Simulation summary

We ran r²SCAN on a near-interface V_O at the cation-terminated In0.5Ga0.5As(001)/Al2O3 interface (0.8 Å into the amorphous Al2O3 from interface 2, the lower cation-terminated (001) face of In0.5Ga0.5As against Al2O3, at a site bonded to 1 Al + 1 Ga + 1 In) (remark: one site in one model; one charge is only metastable; includes a wider rearrangement of the stack; the same calculation in HSE06 missed its lab check) and found that its thermodynamic charge-state transition energy (+1/0) from the valence band top of In0.5Ga0.5As is -0.43 eV, its thermodynamic charge-state transition energy (0/-1) from the valence band top of In0.5Ga0.5As is 0.74 eV, its thermodynamic charge-state transition energy (0/-2) from the valence band top of In0.5Ga0.5As is 0.75 eV and its thermodynamic charge-state transition energy (-1/-2) from the valence band top of In0.5Ga0.5As is 0.76 eV.
We ran r²SCAN+rVV10 on a C atom (bonded to H, 2 C and Mg; C-C 1.41 to 1.42 Å, C-Mg 2.46 Å; one of 2 alike) of intact adsorbed MgCp2 on bare α-Al2O3(0001) (coverage 0.73 per nm²) (remark: partly dissociated, with a bond stretched by over 18%) and found that its bond length d(C-H) is 1.08 Å and its height h above the top non-H atom of the adsorbate-free slab is 3.3 Å.
We ran optB88-vdW//rev-vdW-DF2 on the reaction 3 [AlCl3]2(g) + 1/2 [ScI3]2(g) + 6 H2(g) → Al3Sc(s) + 3 AlCl2I(g) + 12 HCl(g) (remark: this method missed its lab check, putting depositions too far uphill) and found that its electronic reaction energy ΔE_r is 17.33 eV, its ΔG at 200 °C with each gas at 1 bar is 13.11 eV, its ΔG at 300 °C with each gas at 1 bar is 12.26 eV and its ΔG at 400 °C with each gas at 1 bar is 11.43 eV.
When polar o-Hf0.5Zr0.5O2 with 9.38% of the cations replaced by Ge (zero external stress, one Zr15Hf14Ge3O64 SQS supercell, one domain, index 1 for the long axis and 3 for the polar axis, pointing along P relative to fluorite) is calculated with GGA-PBEsol (remark: not checked against measurements), the effective piezoelectric coefficient d33,f of a clamped film along c is -4.64 pm/V.
When the gas-phase reaction Si3H8 → Si2H6 + SiH2 is calculated with ωB97M-V, the TS imaginary mode frequency (absolute value) is 291 cm⁻¹, the TS Si···H distance (bond cleavage) is 1.648 Å, the d_TS(Si–Si) of the breaking bond is 2.412 Å and the forming Si-H bond distance at the TS is 1.718 Å.
When In-for-W substitution in amorphous W2N (mean value over the sites sampled) is calculated with PBEsol on r²SCAN geometries (remark: not checked against measurements; a learned potential made the glass; some hops differ from the host atom's; sites were chosen for an easy hop of the host's atom), the attractive interaction energy with a neighbouring W vacancy (negative if repulsive) is 0.52 eV.
When the gas-phase reaction Sb(OH)2 → Sb(OH) + OH is calculated with ωB97M-V//PBE0-D3(BJ) (remark: not checked against measurements), the bond dissociation enthalpy (BDE) at 298 K is 333.4 kJ/mol, the ΔG_rxn at 298 K and 1 bar is 296 kJ/mol, the ΔG_rxn at 500 K and 1 bar is 269 kJ/mol and the ΔG_rxn at 700 K and 1 bar is 243 kJ/mol.
We ran r²SCAN+rVV10//rev-vdW-DF2 on scission of surface-bound CH2C(CH)O into surface-bound CH2CO and CH on Ir(111) (remark: the same calculation in rev-vdW-DF2 missed its lab check) and found that its activation energy from the adsorbed reactant is 0.41 eV.
We ran rev-vdW-DF2 on Al(N(CH3)2)3 adsorbed on the Al-terminated RuAl(100) surface and found that its minimum adsorbate–surface Al–Ru distance is 2.65 Å, its shortest Al-Al bond length at the adsorbate/surface interface is 2.70 Å, its minimum adsorbate–surface N–Al distance is 2.01 Å, its maximum Al-N bond length within the adsorbate is 2.01 Å and its maximum C-N bond length within the adsorbate is 1.48 Å.
We ran r²SCAN+rVV10 on a 2-atom Ag cluster on bare wurtzite ZnO(10-10) (lowest flat-lying form) and found that its closest Ag···Ag contact within the cluster is 2.63 Å, its shortest adsorbate–O(surface) distance is 2.33 Å, its q_B(cluster) is 0.29 e, its sum of the Hirshfeld spin moments of the cluster atoms is 0.0 Bohr magnetons and its cluster adhesion energy referenced to the unrelaxed gas-phase cluster in its supported shape (positive means bound) is 2.52 eV.
When an In atom (neighbours O at 2.08, 2.10, 2.15, 2.23 and 2.25 Å; nearest metal Ga at 3.08 Å; 3.14 Å from the defect) at interstitial H (charge 0; as H on metal; nearest metals Ga at 2.2 Å, Ga at 2.9 Å, In at 3.1 Å, Ga at 3.3 Å and Ga at 3.3 Å) in indium gallium oxide (amorphous, 1 In per 5 Ga) is calculated with HSE06 on r²SCAN geometries (remark: a learned potential made the glass; the structure isn't a minimum in HSE06; this form is never the stable one in HSE06), the s contribution to the local spin moment in the PAW sphere is -0.001 electrons, the on-site p spin magnetisation within the PAW radius is -0.001 electrons and the d-orbital spin population in the atom's PAW sphere is 0.000 electrons.
We ran r²SCAN with HSE06 band edges on Ta incorporated on the Ti sublattice in tetragonal perovskite lead titanium oxide (best-case growth conditions for incorporation, μ_Ta = -4.48 eV and μ_Ti = -4.66 eV with the elemental standard states as zero) (remark: not checked against measurements) and found that its E_form at the VBM (q = +1) is -1.63 eV, its E_form at the VBM (q = 0) is 1.26 eV and its formation energy for E_F in the middle of the band gap is -0.11 eV.